Cr<sub>4</sub>N [I4<sub>1</sub>md]
functional: r²SCAN
average volume of chromium atoms by Bader partitioning: 12.8 Å^3
average volume of nitrogen atoms by Bader partitioning: 9.4 Å^3

AgNi<sub>4</sub>Se<sub>8</sub> [F-43m]
functional: r²SCAN
average volume of silver atoms by Bader partitioning: 21.8 Å^3
average volume of nickel atoms by Bader partitioning: 10.6 Å^3
average volume of selenium atoms by Bader partitioning: 24.9 Å^3

Ra<sub>2</sub>RhNbO<sub>6</sub> [Fm-3m]
functional: r²SCAN
average volume of radium atoms by Bader partitioning: 22.9 Å^3
average volume of rhodium atoms by Bader partitioning: 11.9 Å^3
average volume of niobium atoms by Bader partitioning: 9.0 Å^3
average volume of oxygen atoms by Bader partitioning: 11.8 Å^3

C25H34O3 [P1]
functional: r²SCAN+rVV10
average volume of carbon atoms by Bader partitioning: 8.7 Å^3
average volume of hydrogen atoms by Bader partitioning: 6.7 Å^3
average volume of oxygen atoms by Bader partitioning: 16.1 Å^3

Sr<sub>3</sub>Cu<sub>2</sub>Au<sub>4</sub> [C2/m]
functional: r²SCAN
average volume of strontium atoms by Bader partitioning: 19.1 Å^3
average volume of copper atoms by Bader partitioning: 19.9 Å^3
average volume of gold atoms by Bader partitioning: 30.5 Å^3

Ruddlesden-Popper Ba<sub>2</sub>ZrO<sub>4</sub>
functional: r²SCAN
average volume of barium atoms by Bader partitioning: 24.2 Å^3
average volume of zirconium atoms by Bader partitioning: 9.8 Å^3
average volume of oxygen atoms by Bader partitioning: 15.1 Å^3

Sr(AsF<sub>6</sub>)F [P-1]
functional: r²SCAN
average volume of strontium atoms by Bader partitioning: 17.0 Å^3
average volume of arsenic atoms by Bader partitioning: 5.0 Å^3
average volume of fluorine atoms by Bader partitioning: 14.6 Å^3

SnAs<sub>3</sub> [R-3m]
functional: r²SCAN
average volume of tin atoms by Bader partitioning: 23.8 Å^3
average volume of arsenic atoms by Bader partitioning: 24.6 Å^3

C<sub>8</sub>H<sub>15</sub>Cl<sub>3</sub>HgN<sub>2</sub> [Cc]
functional: r²SCAN+rVV10
average volume of nitrogen atoms by Bader partitioning: 11.1 Å^3
average volume of hydrogen atoms by Bader partitioning: 6.5 Å^3
average volume of mercury atoms by Bader partitioning: 22.3 Å^3
average volume of carbon atoms by Bader partitioning: 9.3 Å^3
average volume of chlorine atoms by Bader partitioning: 31.9 Å^3

FePd<sub>6</sub>Au<sub>5</sub> [Cmmm]
functional: r²SCAN
average volume of iron atoms by Bader partitioning: 10.8 Å^3
average volume of palladium atoms by Bader partitioning: 15.3 Å^3
average volume of gold atoms by Bader partitioning: 17.4 Å^3

Ba2GeSbSe5 [Cmc21]
functional: r²SCAN+rVV10
average volume of barium atoms by Bader partitioning: 27.0 Å^3
average volume of germanium atoms by Bader partitioning: 17.9 Å^3
average volume of antimony atoms by Bader partitioning: 24.0 Å^3
average volume of selenium atoms by Bader partitioning: 33.9 Å^3

Sc<sub>2</sub>Mg<sub>3</sub>Au<sub>2</sub>Zn [P-4m2]
functional: r²SCAN
average volume of scandium atoms by Bader partitioning: 12.1 Å^3
average volume of magnesium atoms by Bader partitioning: 7.4 Å^3
average volume of gold atoms by Bader partitioning: 39.8 Å^3
average volume of zinc atoms by Bader partitioning: 22.7 Å^3

Ba<sub>3</sub>YZr<sub>2</sub>O<sub>9</sub> [P-3m1]
functional: r²SCAN
average volume of barium atoms by Bader partitioning: 23.7 Å^3
average volume of yttrium atoms by Bader partitioning: 11.7 Å^3
average volume of zirconium atoms by Bader partitioning: 9.8 Å^3
average volume of oxygen atoms by Bader partitioning: 14.7 Å^3

Ag7S2ClF2 [Imm2]
functional: r²SCAN
average volume of silver atoms by Bader partitioning: 18.6 Å^3
average volume of sulfur atoms by Bader partitioning: 18.6 Å^3
average volume of chlorine atoms by Bader partitioning: 25.3 Å^3
average volume of fluorine atoms by Bader partitioning: 11.9 Å^3

BaPd<sub>2</sub>InGa [P4/nmm]
functional: r²SCAN
average volume of barium atoms by Bader partitioning: 26.0 Å^3
average volume of palladium atoms by Bader partitioning: 24.4 Å^3
average volume of indium atoms by Bader partitioning: 22.4 Å^3
average volume of gallium atoms by Bader partitioning: 18.4 Å^3

Sc<sub>2</sub>ZrSi<sub>2</sub> [P4/mbm]
functional: r²SCAN
average volume of scandium atoms by Bader partitioning: 11.8 Å^3
average volume of zirconium atoms by Bader partitioning: 21.1 Å^3
average volume of silicon atoms by Bader partitioning: 25.5 Å^3

MgAg<sub>5</sub>Au<sub>5</sub> [P-1]
functional: r²SCAN
average volume of magnesium atoms by Bader partitioning: 5.6 Å^3
average volume of silver atoms by Bader partitioning: 18.0 Å^3
average volume of gold atoms by Bader partitioning: 20.9 Å^3

RbMgRhCl<sub>6</sub> [P312]
functional: r²SCAN+rVV10
average volume of rubidium atoms by Bader partitioning: 28.3 Å^3
average volume of magnesium atoms by Bader partitioning: 5.4 Å^3
average volume of rhodium atoms by Bader partitioning: 13.2 Å^3
average volume of chlorine atoms by Bader partitioning: 29.9 Å^3

MoAlSb [I4mm]
functional: r²SCAN
average volume of molybdenum atoms by Bader partitioning: 19.5 Å^3
average volume of aluminum atoms by Bader partitioning: 9.6 Å^3
average volume of antimony atoms by Bader partitioning: 22.1 Å^3

LaY<sub>2</sub>ScTe<sub>4</sub> [P2/m]
functional: r²SCAN+rVV10
average volume of lanthanum atoms by Bader partitioning: 23.5 Å^3
average volume of yttrium atoms by Bader partitioning: 17.4 Å^3
average volume of scandium atoms by Bader partitioning: 13.8 Å^3
average volume of tellurium atoms by Bader partitioning: 40.6 Å^3

Pt<sub>6</sub>AuGa [P4/mmm]
functional: r²SCAN
average volume of platinum atoms by Bader partitioning: 16.2 Å^3
average volume of gold atoms by Bader partitioning: 15.7 Å^3
average volume of gallium atoms by Bader partitioning: 10.0 Å^3

Sc2Zn3Ge [Pmm2]
functional: r²SCAN
average volume of scandium atoms by Bader partitioning: 11.9 Å^3
average volume of zinc atoms by Bader partitioning: 18.7 Å^3
average volume of germanium atoms by Bader partitioning: 23.0 Å^3

Ba2Au3GaAl4 [P-4m2]
functional: r²SCAN
average volume of barium atoms by Bader partitioning: 25.3 Å^3
average volume of gold atoms by Bader partitioning: 34.3 Å^3
average volume of gallium atoms by Bader partitioning: 24.6 Å^3
average volume of aluminum atoms by Bader partitioning: 12.1 Å^3

Na<sub>4</sub>In<sub>3</sub>AlSe<sub>8</sub> [R-3m]
functional: r²SCAN
average volume of sodium atoms by Bader partitioning: 9.7 Å^3
average volume of indium atoms by Bader partitioning: 16.5 Å^3
average volume of aluminum atoms by Bader partitioning: 6.3 Å^3
average volume of selenium atoms by Bader partitioning: 34.9 Å^3

C14H12Cl3N5Os [C2/c]
functional: r²SCAN+rVV10
average volume of osmium atoms by Bader partitioning: 12.7 Å^3
average volume of carbon atoms by Bader partitioning: 10.8 Å^3
average volume of nitrogen atoms by Bader partitioning: 12.6 Å^3
average volume of hydrogen atoms by Bader partitioning: 5.7 Å^3
average volume of chlorine atoms by Bader partitioning: 29.9 Å^3

FeNi3 [Pnma]
functional: r²SCAN
average volume of iron atoms by Bader partitioning: 10.3 Å^3
average volume of nickel atoms by Bader partitioning: 11.0 Å^3

Ca<sub>8</sub>RhAg<sub>2</sub> [C2/m]
functional: r²SCAN
average volume of calcium atoms by Bader partitioning: 19.4 Å^3
average volume of rhodium atoms by Bader partitioning: 64.5 Å^3
average volume of silver atoms by Bader partitioning: 58.5 Å^3

CaSn<sub>2</sub>S<sub>5</sub> [P-1]
functional: r²SCAN+rVV10
average volume of calcium atoms by Bader partitioning: 14.3 Å^3
average volume of tin atoms by Bader partitioning: 16.7 Å^3
average volume of sulfur atoms by Bader partitioning: 29.1 Å^3

V3B2 [P4/mbm]
functional: r²SCAN
average volume of vanadium atoms by Bader partitioning: 9.5 Å^3
average volume of boron atoms by Bader partitioning: 10.1 Å^3

SrAu<sub>2</sub>Ge [Cmcm]
functional: r²SCAN
average volume of strontium atoms by Bader partitioning: 18.1 Å^3
average volume of gold atoms by Bader partitioning: 25.7 Å^3
average volume of germanium atoms by Bader partitioning: 18.4 Å^3

La2NpS5 [Pnma]
functional: r²SCAN
average volume of lanthanum atoms by Bader partitioning: 20.5 Å^3
average volume of neptunium atoms by Bader partitioning: 18.6 Å^3
average volume of sulfur atoms by Bader partitioning: 25.8 Å^3

CsGa(SeO<sub>4</sub>)<sub>2</sub> [P-3]
functional: r²SCAN
average volume of cesium atoms by Bader partitioning: 36.8 Å^3
average volume of gallium atoms by Bader partitioning: 6.8 Å^3
average volume of selenium atoms by Bader partitioning: 8.3 Å^3
average volume of oxygen atoms by Bader partitioning: 15.9 Å^3